Simulation summary

Task: estimate the HSE06 result for a neutral missing Ge atom (v_Ge) (site 2 of 8) in Ge8S3Se4Te (space group #8) (cell size N_atoms = 48).
Answer: computed widest band gap in the vicinity of the Fermi level 0.434 eV and computed energy gap between occupied and unoccupied states 0.000 eV

Task: estimate the HSE06 result for a neutral Kr interstitial defect (Kr_i) in Cs2PdTeO6 (space group #164) (cell size N_atoms = 30).
Answer: computed widest band gap in the vicinity of the Fermi level 3.652 eV and computed energy gap between occupied and unoccupied states 3.652 eV

Q: What does HSE06 give for a neutral Si antisite on the Sn site (Si_Sn) in ordered Sn0.25Si0.75 (space group #8) (cell size N_atoms = 40)?
A: The computed widest band gap in the vicinity of the Fermi level is 0.751 eV and the computed energy gap between occupied and unoccupied states is 0.751 eV.

Q: What does LDA give for a neutral C antisite on the Sn site (C_Sn) in zinc-blende tin carbide (cell size N_atoms = 32) (remark: doubtful: the pseudopotential, basis or grid may have caused an error)?
A: The computed widest band gap in the vicinity of the Fermi level is 1.030 eV and the computed energy gap between occupied and unoccupied states is 1.030 eV.

Q: What does r2SCAN give for substitutional Hg on the Ag site (Hg_Ag) in MgAg2SiSSe3 (space group #8) (on 1 of 8 sublattice sites)?
A: The computed widest band gap in the vicinity of the Fermi level is 0.656 eV and the computed energy gap between occupied and unoccupied states is 0.000 eV.

Q: What does HSE06 give for a neutral Ta vacancy in FeTa2O6 (space group C2/m) (36-atom cell)?
A: The computed widest band gap in the vicinity of the Fermi level is 3.257 eV, the computed energy gap between occupied and unoccupied states is 3.257 eV, the net spin magnetic moment per cell is 19 μ_B and the maximum site-projected spin moment is 4.066 μ_B.

Task: estimate the DSH result for CsNa2YBr6 (space group R3).
Answer: computed widest band gap in the vicinity of the Fermi level 7.241 eV and computed energy gap between occupied and unoccupied states 7.241 eV

Q: What does HSE06 give for a neutral missing F atom (v_F) in lutetium fluoride (space group #221) (cell size N_atoms = 32)?
A: The computed widest band gap in the vicinity of the Fermi level is 6.320 eV, the computed energy gap between occupied and unoccupied states is 1.375 eV and the net spin magnetic moment per cell is 1 μ_B.

Task: estimate the r2SCAN result for Hg substituting for Cd (site 1 of 2) in MgCd3Te4 (space group Pmm2) (1 in 12).
Answer: computed widest band gap in the vicinity of the Fermi level 1.429 eV and computed energy gap between occupied and unoccupied states 1.429 eV

Task: estimate the RS-DDH result for RbAg3Se2 (space group P-3m1).
Answer: computed widest band gap in the vicinity of the Fermi level 3.011 eV and computed energy gap between occupied and unoccupied states 3.011 eV

Task: estimate the HSE06 result for substitutional Ti on the Ta site (Ti_Ta) in KNaTa2O6 (space group #38) (on 1 of 6 sublattice sites) (remark: doubtful: the moment doesn't fit the electron count, so bands are partly filled on this k-mesh).
Answer: computed widest band gap in the vicinity of the Fermi level 3.397 eV, computed energy gap between occupied and unoccupied states 0.000 eV, net spin magnetic moment per cell 0.500 μ_B and maximum site-projected spin moment 0.069 μ_B

Task: estimate the HSE06 result for substitutional Pb on the Ge site (Pb_Ge) in half-Heusler TiPtGe (on 1 of 8 sublattice sites).
Answer: computed widest band gap in the vicinity of the Fermi level 1.504 eV and computed energy gap between occupied and unoccupied states 1.504 eV

Q: What does HISS give for InGa7Te2Se6 (space group #1)?
A: The computed widest band gap in the vicinity of the Fermi level is 1.319 eV and the computed energy gap between occupied and unoccupied states is 1.319 eV.

Task: estimate the optB86b-vdW result for In substituting for Zn in LiNbO3-type ZnGeO3 (space group R3c) (1 in 8).
Answer: computed widest band gap in the vicinity of the Fermi level 1.482 eV and computed energy gap between occupied and unoccupied states 0.000 eV

Q: What does DSH give for NaScBi2O6 (space group R3) (remark: doubtful)?
A: The computed widest band gap in the vicinity of the Fermi level is 2.294 eV.

Task: estimate the HSE06 result for substitutional Pt on the Zr site (Pt_Zr) in Ruddlesden-Popper Ba2ZrO4 (space group #139) (on 1 of 5 sublattice sites).
Answer: computed widest band gap in the vicinity of the Fermi level 4.326 eV and computed energy gap between occupied and unoccupied states 4.326 eV